{"formula": "CsSbZn", "sg": "P63/mmc", "case": "temperature: 600, bands: hse06, carriers: holes, doping: 19", "xc": "r²SCAN's bands fitted to HSE06's (with spin-orbit coupling)", "E_CBM − E_VBM of the bands used (HSE06+SOC) [eV]": 0.91}
{"formula": "Mn9Nd7O28", "sg": "Pm", "xc": "r²SCAN+U", "shear modulus μ [GPa]": 102, "elastic modulus (E) [GPa]": 258}